Calculated properties

1. CdZnSi2Sb4 [I-4, #82]: r²SCAN+rVV10 ΔH_f 0.03 eV per atom
2. MoO3 [Pmc2_1, #26]: r²SCAN+rVV10 ΔH_f -2.07 eV per atom; vs experiment: MoO3 (molybdite, Pnma): formation enthalpy -745.2 kJ/mol (298 K)
3. Cs3OI [P6_3/mmc, #194]: r²SCAN+rVV10 ΔH_f -1.50 eV per atom
4. MgIn2S4 [Fd-3m]: DFT (r2SCAN) ΔH_f -1.05 eV per atom
5. Cs2Na3(CN2)2(N3) [Fmmm, #69]: DFT (r2SCAN) ΔH_f -0.41 eV per atom
6. BN [P6_3/mmc, #194]: r²SCAN+D4 ΔH_f -1.39 eV per atom; vs experiment: formation enthalpy -252.5 kJ/mol (hexagonal, 298 K)
7. BaCa2Au4 [Immm, #71]: DFT (r2SCAN) ΔH_f -0.84 eV per atom
8. Th2AlH4 [I4/mcm, #140]: r²SCAN+rVV10 ΔH_f -0.52 eV per atom